Simulation summary

## formation of Al(N(CH3)2)3Br* and TiBr3* from Al(N(CH3)2)3* and TiBr4* on the Al termination of Al3Ti(110)
RPBE//rev-vdW-DF2 results
remark: this method puts whole depositions too far uphill; the program warned about an electronic state
ΔE_r (each adsorbed species calculated separately): 0.51 eV

## a-InGaO (In:Ga = 1:2), Ga atom (bonded to 5 O at 1.85 to 2.03 Å), melt-quench model no. 2, without defects
DFT (r2SCAN) results
remark: such values missed their lab check; a learned potential made the glass; the sign means little, as η is near 1
gallium-71 quadrupolar coupling C_Q: 9.1 MHz
EFG asymmetry parameter η: 0.93

## gaseous MoCl4(NCMe)2, name: bis(acetonitrile)tetrachloromolybdenum
ωB97M-V without VV10//ωB97X-D3(BJ) results
remark: not checked against measurements
static isotropic electronic polarizability α_iso: 26.0 Å^3

## unsupported 4-cation-layer (011) slab cleaved from ferroelectric o-Hf0.5Zr0.5O2 (Pca21), polar c axis, layer-by-layer Hf/Zr ordering, OH⁻ and H⁺ adsorbed on the positive and negative faces respectively, each at 1 per 37 Å²
r²SCAN+rVV10 results
remark: not checked against measurements
effective CN in cation plane 1, counted from the surface toward which the polarization points: 5.7
effective CN in cation plane 2, counted from the surface toward which the polarization points: 6.5
effective CN in cation plane 3, counted from the surface toward which the polarization points: 6.7
effective CN in cation plane 4, counted from the surface toward which the polarization points: 5.2